ordered In₀.₂₅Al₀.₇₅Sb (space group No. 121) by diffusion Monte Carlo on cohesion (with LDA's fixed nodes) → cohesive energy E_coh from diffusion quantum Monte Carlo 3.20 eV/atom
RbGaH3 (space group P21/c) by diffusion Monte Carlo on cohesion (with LDA's fixed nodes) → cohesive energy E_coh from diffusion quantum Monte Carlo 2.40 eV/atom